Computed values

r2SCAN+rVV10 gives the (111) surface of CrB-type VB (space group Cmcm) a work function φ of 4.73 eV.
DFT-PBE predicts that the (111) intermetallic Pa3U surface (space group Pm-3m) has a work function φ of 3.40 eV.
DFT-PBE gives the (111) intermetallic PtHg surface (space group P4/mmm) a work function φ of 4.36 eV.
r2SCAN+rVV10 predicts that the (103) surface of LaCu2Ge2 (space group I4/mmm) has a work function φ of 3.95 eV.
r2SCAN+rVV10 gives the (001) surface of Pt5GaP (space group P4/mmm) a work function φ of 5.67 eV.
DFT (r2SCAN) predicts that the (100) surface of CsAu2Sn2 (space group C2/m) has a work function φ of 1.68 eV.
r2SCAN+rVV10 gives a (103) slab of cesium platinum arsenide CsPt2As2 (space group I4/mmm) a work function φ of 3.78 eV.
DFT (r2SCAN) gives a (001) slab of palladium lead telluride Pd3Pb2Te2 (space group Pmmn) a work function φ of 4.33 eV.
DFT-PBE gives the (100) surface of rock-salt YSb (space group Fm-3m) a work function φ of 4.08 eV.
DFT (r2SCAN) predicts that the (102) intermetallic Mg2Au surface (space group Pnma) has a work function φ of 3.54 eV.
DFT (r2SCAN) predicts that the (01-18) surface of CuSe (space group R-3m) has a work function φ of 5.12 eV.
DFT-PBE predicts that the (111) intermetallic WIr3 surface (space group Pm-3m) has a work function φ of 5.34 eV.
DFT (r2SCAN) gives a (10-1) slab of calcium neodymium magnesium germanide Ca2NdMg4Ge4 (space group C2/m) a work function φ of 2.32 eV.
DFT (r2SCAN) gives the (010) intermetallic SrPtAl2 surface (space group Cmcm) a work function φ of 2.29 eV.
DFT (r2SCAN) gives the (111) intermetallic YAgSn2 surface (space group P4/mmm) a work function φ of 4.01 eV.
r2SCAN+rVV10 gives a (010) slab of cesium rubidium platinum germanide CsRbPtGe (space group P21/m) a work function φ of 2.13 eV.
DFT (r2SCAN) predicts that the (10-14) intermetallic SrPt3 surface (space group R-3m) has a work function φ of 3.22 eV.
DFT-PBE predicts that a (041) slab of zirconium telluride ZrTe5 (space group Cmcm) has a work function φ of 4.69 eV.
r2SCAN+rVV10 predicts that the (110) surface of CaNiH3 (space group Pm-3m) (no spin) has a work function φ of 3.45 eV.
DFT-PBE gives the (211) intermetallic Pt2Be surface (space group I4/mcm) a work function φ of 5.32 eV.
DFT (r2SCAN) predicts that a (11-2) slab of barium copper carbide BaCuC (space group C2/m) has a work function φ of 2.34 eV.
DFT-PBE predicts that the (100) intermetallic Sr2IrAu surface (space group Fm-3m) has a work function φ of 2.28 eV.
DFT (r2SCAN) gives the (0001) Hf4CS surface (space group P63/mmc) a work function φ of 5.04 eV.
DFT-PBE gives the (001) surface of TlCu2S2 (space group I4/mmm) a work function φ of 3.61 eV.